Simulation summary

RbMnZnAs$_2$ [I$\bar{4}$m2], transition: Curie
functional: DFT (r2SCAN)
energy of the disordered local moment (DLM) state above the ordered state: 144 meV per spin
fraction of the local moment magnitude retained in the spin-disordered state: 98 %
pressure difference Δp (magnetically disordered minus ordered): -0.1 GPa